r²SCAN predicts that V2In [I4/mmm] has a lattice constant a of 3.185 Å, a lattice constant c of 9.389 Å, a density of 7.558 g/cm³ and a mean distance to the nearest neighbour of 2.626 Å.